DFT results

Calculations on Nb6InTe3Se5 (No. 174) with r²SCAN yield an incompressibility of 79 GPa.